DFT results

Within r2SCAN+rVV10, PbPtI6 [#15] is found to have an E_form of -0.36 eV per atom. Within r2SCAN, KIn2Sn2 [#139] is found to have an E_form of -0.22 eV per atom. Within r2SCAN, Co2NiAl4 [#123] is found to have an E_form of -0.48 eV per atom. Within r2SCAN+rVV10, Be2Os(CN)6 [#71] is found to have an E_form of -0.17 eV per atom. Na2Au2Sn [#166] was studied in PBEsol, where its E_form equals -0.24 eV per atom. LiLaTi2O6 [#146] was studied in r2SCAN, where its E_form equals -3.31 eV per atom. Within r2SCAN, SrMg3Sb2H2 [#164] is found to have an E_form of -0.52 eV per atom. ScVNi3Pt3 [#194] was studied in r2SCAN, where its E_form equals -0.56 eV per atom. Within r2SCAN, BaPd2Bi2 [#129] is found to have an E_form of -0.69 eV per atom. YBiN2 [#166] was studied in r2SCAN+rVV10, where its E_form equals -0.65 eV per atom. Y2CF [#166] was studied in r2SCAN, where its E_form equals -1.84 eV per atom. K2PdH2 [#43] was studied in r2SCAN, where its E_form equals -0.27 eV per atom. Li2HgBr4 [#31] was studied in r2SCAN+rVV10, where its E_form equals -1.19 eV per atom. Within r2SCAN, BaSnO2 [C2/c] is found to have an E_form of -2.14 eV per atom. Within r2SCAN+rVV10, CsAsO2 [Ama2] is found to have an E_form of -1.65 eV per atom. BaCdBi [#187] was studied in r2SCAN+rVV10, where its E_form equals -0.66 eV per atom.